Simulation summary

Crystal  Symmetry  Method  Result
Fe3Te  P63/mmc  r2SCAN  elastic shear modulus 16 GPa; E 45 GPa
NbGe3  P4/mmm  r2SCAN  cell volume per atom 19 Å3/atom